First-principles data

## ScCsRb2F6 (I4/m), (110) in-plane biaxial strain of -2.4%
DFT (LDA) results
remark: doubtful
reciprocal of the direction-averaged inverse hole effective mass: 2.671 m₀